First-principles data

1. interstitial H in amorphous In-Ga-Zn oxide (In:Ga:Zn = 1:2:1), 171-atom sample no. 3: r²SCAN + transition-state theory (remark: a learned potential made the glass; the activation energy is too high, to judge by measurements) Arrhenius Ea of defect diffusivity D, charge +1, 100–400 °C 1.27 eV, common logarithm of the pre-exponential diffusion constant D₀ in cm² s⁻¹, charge state +1, 100 to 400 °C -1.1